Simulation summary

TaVSi2Sb2 (space group #99) by DFT (r2SCAN) => theoretical density 8.525 g/cm3, nearest-neighbor distance averaged over all atoms 2.651 angstrom, a-axis length 3.599 angstrom, c 7.994 angstrom, average distance from the Sb site to its 9 nearest neighbors 2.995 angstrom
TiZr2Ru (space group #139) by DFT (r2SCAN) => theoretical density 7.374 g/cm3, nearest-neighbor distance averaged over all atoms 2.817 angstrom, a-axis length 4.510 angstrom, c 14.67 angstrom, average distance from the Zr site to its 14 nearest neighbors 3.148 angstrom
Ca2Al3SnGe4 (space group #8) by DFT (r2SCAN) => theoretical density 4.178 g/cm3, nearest-neighbor distance averaged over all atoms 2.663 angstrom, a-axis length 15.96 angstrom, b 4.278 angstrom, c 7.516 angstrom, conventional unit-cell parameter β 117.9 °
CsSnTe3 (space group #2) by DFT (PBEsol) => theoretical density 5.161 g/cm3, nearest-neighbor distance averaged over all atoms 2.965 angstrom, a-axis length 7.600 angstrom, b 7.844 angstrom, c 8.370 angstrom, average distance from Te to the nearest atom 2.759 angstrom
In3Ga2Sb5 (space group #160) by DFT (r2SCAN) => theoretical density 5.551 g/cm3, nearest-neighbor distance averaged over all atoms 2.729 angstrom, a-axis length 4.518 angstrom, c 55.47 angstrom, average distance from the Sb site to its 4 nearest neighbors 2.770 angstrom
Mg3ZnSe2Te2 (space group #38) by DFT (r2SCAN) => theoretical density 3.978 g/cm3, nearest-neighbor distance averaged over all atoms 2.588 angstrom, a-axis length 4.322 angstrom, b 8.708 angstrom, c 12.23 angstrom, average distance from the Mg site to its 4 nearest neighbors 2.676 angstrom
CaCO3 (space group #44) by hybrid DFT (HSE06) => theoretical density 2.755 g/cm3, nearest-neighbor distance averaged over all atoms 1.492 angstrom, a-axis length 3.601 angstrom, b 6.671 angstrom, c 5.022 angstrom, average distance from the Ca site to its 10 nearest neighbors 2.584 angstrom; vs expt.: CaCO3 (calcite, R-3c): density = 2.7 g/cm³
SnGe2S5Te (space group #1) by r2SCAN+D3(BJ) => theoretical density 4.523 g/cm3, nearest-neighbor distance averaged over all atoms 2.463 angstrom, a-axis length 6.174 angstrom, b 6.199 angstrom, c 7.018 angstrom, average distance from the Ge site to its 5 nearest neighbors 2.438 angstrom
Y2AgCu (space group #123) by DFT (r2SCAN) => theoretical density 6.471 g/cm3, nearest-neighbor distance averaged over all atoms 3.076 angstrom, a-axis length 5.019 angstrom, c 3.558 angstrom, average distance from the Ag site to its 8 nearest neighbors 3.076 angstrom
Cd8SeTe7 (space group #111) by DFT (PBEsol) => theoretical density 5.824 g/cm3, nearest-neighbor distance averaged over all atoms 2.760 angstrom, a-axis length 6.440 angstrom, c 12.87 angstrom, average distance from the Cd site to its 4 nearest neighbors 2.788 angstrom
W2SnMoS8 (space group #156) by r2SCAN+rVV10 => theoretical density 6.067 g/cm3, nearest-neighbor distance averaged over all atoms 2.449 angstrom, a-axis length 3.272 angstrom, c 24.76 angstrom, average distance from the Sn site to its 6 nearest neighbors 2.507 angstrom
Sc2N (space group #141) by DFT (r2SCAN) => theoretical density 3.602 g/cm3, nearest-neighbor distance averaged over all atoms 2.234 angstrom, a-axis length 4.455 angstrom, c 9.656 angstrom, minimum Sc–neighbor distance d_min 2.234 angstrom